Within DFT-HSE06, the point defect Bᵢ in 4H-silicon carbide (4H polytype, charge 0, spin 1/2, about Cs symmetry, nucleus: C with 4 Si at 1.84 to 1.91 Å, 2.63 Å from the atom with the most spin, mean of 2 alike) (remark: this charge is never the stable one) is found to have an isotropic ¹³C hyperfine coupling a of 20.2 MHz, an axial ¹³C hyperfine coupling b (A∥ = a + 2b) of 2.81 MHz, a net spin on the atom (in its Voronoi cell) of 0.028 electrons, a net s spin on the atom (in its PAW sphere) of 0.003 electrons and a net p spin on the atom (in its PAW sphere) of 0.013 electrons.
Within RPBE//rev-vdW-DF2, the splitting of an adsorbed H₂ molecule into 2 H adatoms on F-precovered Mo(321), F coverage 10.8 nm⁻² (cell cross-section 1.11 nm^2) (remark: not checked against measurements) is found to have a reaction energy (each species adsorbed separately) of -0.25 eV.
Within harmonic transition-state theory on RPBE//rev-vdW-DF2, CH₃C(CH₃)N* + O* → CH₃C(CH₂)N* + OH* on W(110) is found to have a log10 of the forward rate constant in s⁻¹ (200 °C, per site at unit coverages) of -1.5, a log10 of the forward rate constant in s⁻¹ (300 °C, per site at unit coverages) of 0.9, a log10 of the forward rate constant in s⁻¹ (400 °C, per site at unit coverages) of 2.7 and a log10 of the backward rate constant in s⁻¹ (300 °C, per site at unit coverages) of 7.4.
Within r2SCAN + spin-orbit coupling + Boltzmann transport with a constant mean free path, Lu₃Ni₈Al (P6₃/mmc, no. 194) (crystal structure from r2SCAN) (remark: the same calculation in r2SCAN missed its lab check) is found to have an ordinary weak-field Hall coefficient at 295 K (negative if electron-like) (field along a) of -0.940 ×10⁻¹⁰ m³/C, an ordinary weak-field Hall coefficient at 295 K (negative if electron-like) (field along c) of 12.8 ×10⁻¹⁰ m³/C and an ordinary weak-field Hall coefficient at 295 K (negative if electron-like) (averaged over directions) of 3.63 ×10⁻¹⁰ m³/C.
Within ωB97M-V/SMD//B3LYP-D4, hydrolytic cleavage of the germanium–oxygen bond of the GeO₂ model compound Ge(OH)F₂-OGe(OH)₃ by H2O in an aqueous medium (neat H₂O, associative path, 3 added explicit H₂O) (remark: this method missed its lab check; in ωB97M-V/SMD it lies below a neighboring minimum, so is no barrier from that side) is found to have a Gibbs energy of the third transition state relative to the separated reactants (H transfer, 25 °C) of 1.1 kJ/mol and a Gibbs energy of the fourth transition state relative to the separated reactants (H transfer, 25 °C) of 6.7 kJ/mol.
the gas-phase reaction SnH3(NEtMe) → SnH3 + NEtMe was studied in ωB97M(2)//PBE0-D3(BJ) (remark: not checked against measurements), where its bond dissociation enthalpy at 298 K equals 256.8 kJ/mol.
The reaction SiMe(NMe2)3 → SiMe(NMe2)2* + NMe2* (SiMe(NMe2)3 = tris(dimethylamino)(methyl)silane) on clean (111) facet of Cu (simulation cell cross-section 0.88 nm²) was studied in rev-vdW-DF2//r2SCAN+rVV10 (remark: r2SCAN+rVV10 missed its lab check on barriers; crowded by its periodic images), where its activation barrier (from the adsorbed state) equals 1.50 eV and its transition-state energy (relative to the separated reactants) equals 0.90 eV.
substrate-free 1L 2H-WS₂ containing an intralayer H interstitial was studied in dielectric-dependent range-separated hybrid r2SCAN, where its most stable charge with Fermi level in mid gap equals 1 e, its highest stable charge equals 1 e and its lowest stable charge equals -1 e.
Within DFT-r2SCAN, V_N near the Al₀.₂₅Ga₀.₇₅N/GaN(0001) interface, with the Al₀.₂₅Ga₀.₇₅N pseudomorphic (6.2 Å into GaN from interface 2, N-face GaN (0001̄) / Al₀.₂₅Ga₀.₇₅N, 4-fold Ga coordination) (remark: one site in one model; the same calculation in HSE06 missed its lab check) is found to have an effective correlation energy U (charge +2) of -0.04 eV, an effective correlation energy U (charge +1) of 2.55 eV and an effective correlation energy U (charge 0) of 0.15 eV.
gaseous WCp(CO)(NO)⁺ (doublet, cation of: carbonyl(cyclopentadienyl)(nitrosyl)tungsten) was studied in B2GP-PLYP-D3(BJ)//ωB97X-D3(BJ) (remark: spin-contaminated), where its electronic energy of the quartet relative to the doublet equals 0.28 eV.
Within LAK, MgCu2-type SrAl₂ (Fd3̄m, no. 227) (crystal structure from r2SCAN) is found to have a mean Fermi velocity of 7.88 ×10⁵ m/s.
Within transition-state theory on optB88-vdW//r2SCAN+rVV10, the reaction O-H* + TaCl5 → O-TaCl4* + HCl at a full inhibitor layer of (dimethylamino)trimethylsilane (bound by SiMe3(NMe2) + H* → SiC3H9* + C2H7N; 2.8 per nm²) on amorphous SiO2 with 4.1 OH per nm² (1.45 nm² cell, gas at 10 Pa) (remark: not checked against measurements; one patch of a glass that a learned potential made; the slab has a lower form; with estimated vibrations) is found to have a log10 of the net rate per site in s⁻¹, ignoring competing reactions (250 °C) of -13.0, a log10 of the net rate per site in s⁻¹, ignoring competing reactions (400 °C) of -9.8 and a log10 of the net rate per site in s⁻¹, ignoring competing reactions (550 °C) of -7.7.
Within rev-vdW-DF2//r2SCAN+rVV10, AlCl₃ adsorbed on the amorphous Al₂O₃ surface carrying 7.2 OH per square nanometre (non-dissociative adsorption, θ = 0.90 nm⁻²) (remark: not checked against measurements; one small patch, and a learned potential made the glass; counts from the monomer, though the vapour can be largely dimers; the surface is metastable, as it has a lower form; a bond of the surface opens) is found to have an adsorption energy (negative if bound) of -2.41 eV.
An O atom (bonded to H and C; donating an H bond to O) of intact adsorbed tBuCOOH on monoclinic HfO₂(1̄11) hydroxylated to 2.3 bridged and 2.3 terminal OH groups/nm² (at a coverage of 0.76/nm²) was studied in r2SCAN ΔSCF on r2SCAN+rVV10 geometries (remark: its lab check passed, but had no case like this; at best metastable, as a reacted form is lower), where its core-level O 1s binding energy (from the vacuum level of the adsorbate-free surface, calibrated to one measured line) equals 538.04 eV, its core-level O 1s binding-energy shift (relative to the substrate's own line) equals 2.83 eV, its initial-state part of the O 1s shift (relative to the substrate's own line) equals 1.44 eV and its final-state (screening) part of the O 1s shift (relative to the substrate's own line) equals 1.39 eV.
Within LAK on r2SCAN geometries, a Ga atom (bonded to 5 O; 2.60 Å from the defect) at an O vacancy (charge 0; the missing O was bonded to 3 In and 1 Ga; nearest metals In at 2.0 Å, In at 2.1 Å, In at 2.3 Å, Ga at 2.6 Å and In at 3.5 Å) in a-In–Ga–Zn–O with cation ratio In:Ga:Zn = 5:1:3 (remark: such values missed their lab check; a learned potential made the glass; it may ionize in a larger cell) is found to have a quadrupole coupling C_Q of ⁷¹Ga of 24.2 MHz.
Within r2SCAN+rVV10, the reaction P-O + HF → P-F + H-O of one molecule with one P-O bond in borophosphosilicate glass with a 3:2:14 molar ratio of boron to phosphorus to silicon (model composition Si₂₈B₆P₄O₇₅) (attack on P with 4 O ligands, at one bond of length 1.56 Å selected for a low TS, leaving O attached to 1 P and 1 Si at 147° relative to the bond) (remark: not checked against measurements; the glass is a bond-switching model) is found to have an energy of the molecule beside the bond before it reacts (relative to the free gas and the empty glass) of -0.44 eV.
A Si atom (bonded to 1 H at 1.59 Å and 4 O at 1.64 to 1.81 Å; bonded to the added H; 2.4 Å into the amorphous SiO2 from the interface) at interstitial H (charge -1; 0.9 Å into the amorphous SiO2 from the interface) in a stack of amorphous HfO₂ film on amorphous SiO₂ was studied in PBEsol ΔSCF on HSE06 geometries (remark: atoms' shifts narrowly missed their lab check; one small model of the interface; the frozen core made Si's shifts 12% too large in test molecules), where its final-state (screening) part of the Si 2p shift (relative to the mean line inside the amorphous SiO2 without the defect) equals -0.46 eV.
Within rev-vdW-DF2//r2SCAN+rVV10, EtSH adsorbed on fluorinated bixbyite Y2O3(111), with 3.1 bridging F per nm² (coverage 0.52 per nm², intact) (remark: not checked against measurements; at best metastable, as a reacted form is lower in r2SCAN+rVV10) is found to have an adsorption energy (negative if bound) of -0.90 eV.
the aqueous cleavage of the Si-O bond of Si(C2H5)(OH)2-OSiH3 (a cluster model of a low-k film or a silane's monolayer) by HF with H3O⁺ (extra explicit H2O: 3, etchant: 1 mol/L, preassociated, mechanism: associative) was studied in PBE0-D3(BJ)/SMD//B3LYP-D4 (remark: this method missed its lab check; the change with temperature is unreliable), where its log10 of the Eyring rate per bond in s⁻¹ (80 °C, 1 mol/L of preassociated etchant) equals 1.4.
An O atom (bonded to 2 In and 1 Ga at 1.86 to 2.15 Å) in amorphous In-Ga-Zn oxide (In:Ga:Zn = 1:4:1) (defect-free, quenched sample 1) was studied in DFT-r2SCAN (remark: such values missed their lab check; a learned potential made the glass), where its quadrupole coupling C_Q of ¹⁷O equals 5.09 MHz and its field-gradient asymmetry η equals 0.12.
the MnP-type NiSi (110) twin boundary with Cl in place of Si (solute concentration per unit boundary area: 1.47 nm⁻²) was studied in DFT-r2SCAN, where its shortest Cl-Ni distance equals 2.25 Å, its shortest Cl-Si distance equals 2.82 Å, its Bader charge of the Cl solute equals -0.58 e and its expansion normal to the boundary, relative to the clean one equals 0.08 Å.
oxygen vacancy (V_O) in the vicinity of the Al₂O₃/GaN(0001) interface (0.8 Å from interface 1 into the amorphous Al₂O₃ layer, Ga-polar GaN(0001) in contact with a-Al₂O₃, site with 2 Al, 1 Ga nearest neighbours) was studied in TASK (remark: one site in one model; a metastable level in HSE06; the same calculation in HSE06 missed its lab check), where its transition level above valence band of GaN (+1/0) equals 1.38 eV.
The etch reaction ZnO(s) + 2 Hhfac(g) → Zn(hfac)2(g) + H2O(g) of periodic bulk crystal of ZnO (P63mc) was studied in RPBE//r2SCAN+rVV10 (remark: only r2SCAN+rVV10 has a lab check's verdict; a structure isn't fully relaxed), where its overall reaction energy per atom removed equals -0.35 eV.
gaseous Au (name: gold atom) was studied in ωB97M-V//ωB97X-D3(BJ) (remark: not checked against measurements), where its adiabatic electron affinity equals 1.87 eV.
Within HSE06 on r2SCAN geometries, an In atom (bonded to 6 O; 2.52 Å from the defect) at an O vacancy holding two H (charge +2; as one H on metal and a hydroxyl; the missing O was bonded to 3 In and 1 Zn; nearest metals Zn at 1.7 Å, In at 2.2 Å, In at 2.3 Å, In at 2.5 Å and Zn at 3.0 Å) in non-crystalline InGaZnO₄ (remark: such values missed their lab check, which had only other elements; a learned potential made the glass) is found to have a quadrupole coupling C_Q of ¹¹⁵In of -229 MHz.
Within scalar-relativistic ωB97M-V, an isolated neutral Pd–Cs atom pair (b = 0 trajectory on the lowest electronic state found, as a function of relative translational energy) (remark: not checked against measurements) is found to have a distance of closest approach (at 1000 eV) of 0.725 Å and a distance of closest approach (at 3000 eV) of 0.524 Å.
An N atom (in F2N; bonded to 2 F, and to Ti of the surface) of reacted NF3 (split into F2N (on Ti) and F (on Ti)) on TiN(111) slab capped by a complete O plane in place of the next N plane, with one O–H bond per three capping O atoms (at a coverage of 1.08/nm²) was studied in RPBE ΔSCF on r2SCAN+rVV10 geometries (remark: not checked against measurements; an idealized termination; other products may be lower), where its core-level N 1s binding-energy shift (relative to N bonded to 3 F in gaseous NF3, after adding the adsorbate-free surface's work function) equals -9.97 eV.
Within PBEsol on r2SCAN geometries, vacancy-mediated migration of Ti in tantalum disilicide (TaSi₂) (P6₂22, no. 180) (substitutional on the Ta site, paired with V_Ta) (remark: the same calculation in r2SCAN missed its lab check; an upper bound) is found to have an activation energy of diffusion at a fixed vacancy concentration of 5.56 eV.
Within DFT-r2SCAN, H-decorated O vacancy near the interface of amorphous HfO₂ on amorphous InGa₃Zn₂O₈ (depth in a-InGa₃Zn₂O₈ = 2.5 Å, relative to interface 1) (remark: one site in one model; one charge is only metastable; the glass itself may hold the carrier; the passivant doesn't stay bonded at the defect; includes a wider rearrangement of the stack; the same calculation in HSE06 missed its lab check) is found to have a transition level above valence band of amorphous InGa3Zn2O8 (+3/+1) of 2.10 eV.
Within PBEsol on rescaled r2SCAN geometries, a free-standing 0.74 nm thick (111) film of NiAl (Pm-3m) (9 atomic layers, both faces Al-terminated, with 7.1 F atoms/nm² adsorbed in an ordered layer on the top face, 300 K, current along [10-1]) (remark: not checked against measurements) is found to have a ballistic conductance per width (Fermi level shifted by -0.2 eV) of 7.53 G₀/nm, a ballistic conductance per width (Fermi level shifted by -0.1 eV) of 8.21 G₀/nm, a ballistic conductance per width (Fermi level shifted by +0.1 eV) of 9.98 G₀/nm and a ballistic conductance per width (Fermi level shifted by +0.2 eV) of 10.2 G₀/nm.
Within r2SCAN+rVV10, ZrO₂:Sm (Pca2₁, 12.5% cation-site substitution, 3.12% of O sites vacant for charge balance) (zero external stress, random alloy modelled by one Zr₂₈Sm₄O₆₂ SQS) (remark: a more distorted form of the stress-free polar phase is lower) is found to have a volume per cation site of 35.10 Å³ and a mean polar displacement of the anions from their fluorite sites of 0.234 Å.
Within LC-ωPBE-D3(BJ)/SMD//B3LYP-D4, the aqueous cleavage of the Sn-O bond of Sn(OH)3-OIn(OH)2(H2O) (a cluster model of an oxide of In, Ga, Zn or Sn, such as IGZO or ITO) by water (3 further explicit waters, in pure water, hydrolysis) (remark: this method missed its lab check; includes the metal's uptake of water; the metal may hold too few waters; forms with a further bridge, which can be much lower, were left out) is found to have a Gibbs energy of the reactant complex relative to the separated reactants (25 °C) of -91.6 kJ/mol, a Gibbs energy of the transition state relative to the separated reactants (Sn-O breaks, 25 °C) of -41.4 kJ/mol and a Gibbs energy of the product complex relative to the separated reactants (25 °C) of -44.8 kJ/mol.